Computed values

α-cristobalite SiO2(101) slab with single (Q3) silanols at a coverage of 4.9 nm⁻², W atom (in C10H24N3O3W; bonded to 3 N, and to O of the surface) of the adsorbed product of the step O-W(NtBu)2(NMe2)* + O3 → O-W(NtBu)2(NMeCH2-OOOH)* (earlier: W(NtBu)2(NMe2)2 binds at O-H and loses NMe2 as HNMe2), adsorbed at a surface density of 0.61 × 10¹⁴ per cm² by PBEsol ΔSCF on r²SCAN+rVV10 geometries (remark: its lab check passed, but had no case like this; its calibration, in a metal, may not carry over; the product may have lower forms; less sure for a transition metal in a compound) => EB(W 4f7/2) (adsorbate-free surface E_vac = 0, calibrated to one experimental line) 38.98 eV
amorphous In-Ga oxide (In:Ga = 1:1), O atom (bonded to 2 In and 1 Ga; 3.77 Å from the defect) at interstitial H (charge +1; as a hydroxyl; nearest metals Ga at 2.4 Å, Ga at 2.7 Å, In at 2.8 Å, In at 2.8 Å and In at 2.8 Å) by r2SCAN (remark: such values missed their lab check; a learned potential made the glass) => electric quadrupole coupling constant C_Q of the O-17 nucleus 4.78 MHz, quadrupolar asymmetry parameter ηQ 0.28
gaseous ZnCl(hfac), name: chloro(hexafluoroacetylacetonato)zinc by G0W0@ωB97X-D3(BJ)//ωB97X-D3(BJ) (remark: not checked against measurements) => binding energy of occupied level 20, counted from the highest, with levels of like energy grouped 18.4 eV, binding energy of occupied level 21, counted from the highest, with levels of like energy grouped 19.0 eV, binding energy of occupied level 22, counted from the highest, with levels of like energy grouped 19.5 eV, binding energy of occupied level 23, counted from the highest, with levels of like energy grouped 19.6 eV, binding energy of occupied level 24, counted from the highest, with levels of like energy grouped 21.0 eV, binding energy of occupied level 25, counted from the highest, with levels of like energy grouped 21.7 eV
baddeleyite-type HfO2, pair made of a Si dopant on a Hf site and a W dopant on a Hf site, overall spin moment 0 μB when the defect charge is +2, 1 μB when it is +1 by r2SCAN => mass-weighted structural difference ΔQ = (Σ mi ΔR_i²)^½ between charge states +2 and +1 1.50 amu^½ Å, ΔR_max between charge states +2 and +1 0.10 Å
beta-Ga2O3, pair made of a Cl dopant on an O site and a Fe dopant on a Ga site, charge +1, spin 5/2, on the O site with 3 Ga at a mean 1.91 Å and the Ga site with 6 O at a mean 2.00 Å, about C1 symmetry, nucleus: Ga with 4 O at 1.83 to 1.86 Å, 3.38 Å from the atom with the most spin by PBEsol on HSE06 geometries (remark: the isotropic part lacks core polarization) => ⁶⁹Ga isotropic hyperfine coupling 11.5 MHz, dipolar hyperfine coupling T(⁶⁹Ga) (A∥ = A_iso + 2T) 0.98 MHz
SiH3N(CH3)2 on (010)-oriented NiSi with a mixed Ni/Si terminating layer (crystal axes chosen so that b < a < c) by rev-vdW-DF2 (remark: some starts fell apart, so it may be short-lived) => adsorption-induced change in zero-point energy 0 eV, Bader net charge Q_ads -0.50 e, work function shift on adsorption at 1 adsorbate per 1.16 nm² -0.71 eV, maximum harmonic vibrational wavenumber of the adsorbate 2996 1/cm
alpha-Al2O3 in R-3c, pair made of a Mg dopant on an Al site and a N dopant on an O site, charge -1, spin 1/2, about C1 symmetry, nucleus: Mg with 5 O at 1.93 to 2.12 Å and 1 N at 2.18 Å, part of the defect, 2.18 Å from the atom with the most spin by HSE06 (remark: the isotropic part lacks core polarization) => isotropic part of the ²⁵Mg hyperfine tensor -3.51 MHz, axial component b of the ²⁵Mg hyperfine tensor (A∥ = A_iso + 2b) -1.28 MHz
aqueous conversion of [Ge(H2PO4)(OH)(H2O)] (trigonal pyramidal, singlet, ligand bound by 1 phosphoryl O, protonated at phosphoryl O ×2) to [Ge(H2PO4)(OH)(H2O)2] (seesaw, singlet, ligand bound by 1 phosphoryl O, protonated at phosphoryl O ×2), balanced by liquid water; ligand, in any protonation state: phosphate by r²SCAN-D4/SMD//B3LYP-D4 with no outer waters (remark: not checked against measurements) => standard Gibbs free energy change at 25 °C 15.1 kJ mol⁻¹
reactant adduct of the vapor-phase abstraction step HfI4 + SiCl3 → HfI3 + SiCl3I, total electron spin 1/2 by r²SCAN-D4//ωB97X-D3(BJ) (remark: not checked against measurements; strong spin-orbit coupling is left out) => enthalpy at 298 K with respect to the infinitely separated reactants -24.6 kJ mol⁻¹
isolated V adatom on clean Ta-terminated θ-TaN(0001) by transition-state theory on r²SCAN+rVV10 with rev-vdW-DF2's prefactor (remark: this method missed its lab check on barriers; the slab's magnetism may be an artefact) => rate constant k_hop(25 °C) per path, easiest direction 9e+09 s⁻¹, rate constant k_hop(100 °C) per path, easiest direction 2.7e+10 s⁻¹, rate constant k_hop(250 °C) per path, easiest direction 9.2e+10 s⁻¹
clean InP(110), reaction H2S(g) → SH* + H* (dissociative adsorption; SH goes to the In atom and H to the P atom) at two top atoms that face each other across a trough (bare In and bare P), 1.47 nm² cell by r²SCAN+rVV10 (remark: this method missed its lab check on barriers) => activation energy Ea measured from the adsorbed state 0.20 eV, TS energy relative to isolated reactants -0.69 eV, barrier ΔE‡ to the back reaction 0.25 eV
aluminum interstitial in amorphous ZrSiO4, defect charge +1, ensemble average over cells by r2SCAN (remark: a learned potential made the glass; an electronic state is unsure; charge or spin leaves the guest in some cells) => Bader charge of Al at the transition state of migration 2.16 e, first-neighbor distance of Al at the saddle point for migration 1.73 Å, saddle-point strain energy of the amorphous network during migration 6.76 eV
interstitial Bi solute atom in hydrogen-containing amorphous silicon nitride (SiN:H, 20% H), defect charge +2, EF at mid-gap, mean over cells (lowest-energy site in each) by PBEsol on r²SCAN geometries (remark: not checked against measurements; the glass is a bond-switching model; the guest binds to a flaw of the glass in some cells) => dissolution energy relative to bulk Bi 3.44 eV, solution energy relative to a free bismuth atom 0.54 eV
VSi2 in P6222, O migration by the interstitial mechanism, in the fastest direction, within the (001) plane, under 1 bar of O2, as if the solution stayed dilute and no compound formed by PBEsol + harmonic transition-state theory on rescaled r²SCAN geometries and vibrations (remark: not checked against measurements; a lower path may have been missed) => common logarithm of the permeability coefficient in atoms per metre per second at 100 °C 11.1, common logarithm of the permeability coefficient in atoms per metre per second at 400 °C 13.8, common logarithm of the permeability coefficient in atoms per metre per second at 800 °C 15.1
a-InZnO (In:Zn = 1:3), H atom (neighbours Zn at 1.61 Å (which has 3 O), In at 1.87 Å (4 O); nearest O at 2.42 and 2.54 Å) at interstitial H (charge -1; as H on metal; nearest metals Zn at 1.6 Å, In at 1.9 Å, Zn at 2.7 Å, Zn at 3.0 Å and Zn at 3.1 Å) by HSE06 on r²SCAN geometries (remark: such values missed their lab check, which had only other elements; a learned potential made the glass; usually not the lowest form at this charge) => C_Q(²H) 0.061 MHz, quadrupolar asymmetry parameter ηQ 0.59
BP (F-43m) with 6.25% of the B atoms replaced by Be (2.7×10²¹ cm⁻³), periodically repeated neutral dopants, lattice constants fixed at the undoped r2SCAN values, no SOC by LAK on r²SCAN geometries (remark: not checked against measurements) => VBM position above EF in the charged, jellium-compensated undoped cell with the same hole count 0.554 eV